{"formula": "Ti2HfN2", "sg": "Immm", "case": "under an applied pressure of 7.5 GPa", "xc": "HISS", "remark": "without LO-TO splitting", "highest-frequency Γ mode without LO–TO splitting [cm^-1]": 675}